First-principles data

Ca1 Si1 Te3 (R3m, No. 160), freestanding sheet, N = 2 layers; r2SCAN+rVV10; calculated band gap Eg: 0.00 eV